Q: What does GGA-PBEsol give for Ga2AgNaTe4 in I-4?
A: The volume is 31.7 Å³ per atom.

Q: What does MACE-MPA-0 (machine-learned potential) give for AgCuIn2Se2S2 in P1?
A: The volume is 25.3 Å³ per atom.

Task: estimate the r2SCAN+D3(BJ)-ATM result for Ta2BaO6 in C2/m.
Answer: volume 15.5 Å³ per atom

Task: estimate the PET-MAD-S 1.6 (machine-learned potential) result for ZnAgAuPt in P4mm.
Answer: volume 16.0 Å³ per atom